Simulation summary

- trigonal PbGe2Se3 (P-3m1, trigonal): DFT-PBE ΔHf -0.31 eV atom⁻¹
- rhombohedral aluminum scandium indium nitride (AlSc2In2N5) (R3m, rhombohedral): revPBE (remark: doubtful: it includes the strain energy of another functional's geometry) ΔHf -0.83 eV atom⁻¹
- orthorhombic Tm-Mn-Sn compound Tm2Mn3Sn5 (Cmc21, orthorhombic): DFT-PBE ΔHf -0.17 eV atom⁻¹
- tetragonal MnBaPSb (I4/mmm, tetragonal): revPBE (remark: doubtful: it includes the strain energy of another functional's geometry) ΔHf -0.69 eV atom⁻¹
- rhombohedral Ge3Si3N8 (R3, rhombohedral): DFT-PBE (remark: doubtful) ΔHf -0.47 eV atom⁻¹
- rhombohedral Ta-Mo compound TaMo (R-3m, rhombohedral): DFT-PBEsol ΔHf -0.12 eV atom⁻¹
- hexagonal La-Pd-Ga-Al compound La2Pd4Ga3Al3 (P6/mmm, hexagonal): DFT-PBE ΔHf -0.80 eV atom⁻¹
- tetragonal lanthanum copper germanide (LaCu2Ge2) (I4/mmm, tetragonal): DFT (LDA) ΔHf -0.60 eV atom⁻¹
- rhombohedral tin zirconium titanium oxide (Sn2ZrTiO6) (R3m, rhombohedral): DFT-PBEsol ΔHf -2.43 eV atom⁻¹
- 51R-SiC: PBE+D3(BJ) (remark: doubtful: it includes the strain energy of another functional's geometry) ΔHf -0.29 eV atom⁻¹ [lab value: SiC (phase not stated): formation enthalpy = -65.3 kJ/mol (298 K, marked uncertain)]
- monoclinic Pt4S3Se4Te (Cm, monoclinic): DFT (LDA) (remark: doubtful: it includes the strain energy of another functional's geometry) ΔHf -0.33 eV atom⁻¹
- cubic barium zirconium tin oxide (Ba2ZrSnO6) (Fm-3m, cubic): DFT (r2SCAN) ΔHf -3.09 eV atom⁻¹
- tetragonal La8O8STe3 (P4/mmm, tetragonal): MACE-MPA-0 (machine-learned potential) ΔHf -3.16 eV atom⁻¹
- rhombohedral niobium vanadium nitride (Nb4VN5) (R-3m, rhombohedral): DFT-PBE ΔHf -1.02 eV atom⁻¹
- tetragonal SnGe2O3 (I4/mmm, tetragonal): SevenNet-0 (machine-learned potential) ΔHf -0.91 eV atom⁻¹
- Sr2FeNiO6 (P4/mmm): DFT-PBE ΔHf -1.76 eV atom⁻¹
- tetragonal tin hafnium titanium oxide (Sn2HfTiO6) (I4mm, tetragonal): RPBE (remark: doubtful: it includes the strain energy of another functional's geometry) ΔHf -2.24 eV atom⁻¹
- rhombohedral lithium niobium osmium oxide (Li2NbOsO6) (R3, rhombohedral): DFT-PBEsol (remark: doubtful: it includes the strain energy of another functional's geometry) ΔHf -1.99 eV atom⁻¹
- tetragonal Hg2SeTe (P4/mmm, tetragonal): DFT-PBEsol ΔHf -0.07 eV atom⁻¹
- cubic Mn-Ir-Rh compound Mn11IrRh3 (Fm-3m, cubic): DFT-PBE ΔHf 0.30 eV atom⁻¹
- trigonal Ag-Cu-In compound AgCuIn (P3m1, trigonal): MACE-MPA-0 (machine-learned potential) ΔHf 0.09 eV atom⁻¹
- beta-Hg3K2Ge2S8: rev-vdW-DF2 (remark: doubtful: it includes the strain energy of another functional's geometry) ΔHf -0.62 eV atom⁻¹
- trigonal SnSiC2 (P3m1, trigonal), P3m1 ordering, 38% unlike pairs: DFT (r2SCAN) (remark: doubtful: it includes the strain energy of another functional's geometry) ΔHf 0.35 eV atom⁻¹
- tetragonal Al-Co-Mn-Ni compound Al5Co2MnNi2 (P4/mmm, tetragonal): DFT-PBEsol ΔHf -0.57 eV atom⁻¹
- trigonal scandium yttrium aluminum nitride (ScYAlN3) (P3m1, trigonal): MS2 (remark: doubtful: it includes the strain energy of another functional's geometry) ΔHf -1.57 eV atom⁻¹
- monoclinic tantalum vanadium selenide (TaVSe5) (Pm, monoclinic): WC (remark: doubtful: it includes the strain energy of another functional's geometry) ΔHf -0.37 eV atom⁻¹
- L11 NiCu (R-3m): DFT-PBE (remark: doubtful: it includes the strain energy of another functional's geometry) ΔHf 0.04 eV atom⁻¹
- rhombohedral Cd2PI (R3m, rhombohedral): PET-OMat-S+D3(BJ) (machine-learned potential) ΔHf -0.26 eV atom⁻¹
- monoclinic Al4GeO8 (C2/m, monoclinic): SevenNet-l3i5+D3(BJ) (machine-learned potential) ΔHf -2.77 eV atom⁻¹
- MgZn3O4 (Pc): DFT-PBE ΔHf -1.74 eV atom⁻¹
- tetragonal Ni2Li2CS (P4mm, tetragonal): PW91 (remark: doubtful: it includes the strain energy of another functional's geometry) ΔHf -0.25 eV atom⁻¹
- WZ InP: RPBE ΔHf -0.26 eV atom⁻¹ [lab value: InP (F-43m): formation enthalpy = -88.7 kJ/mol (298 K)]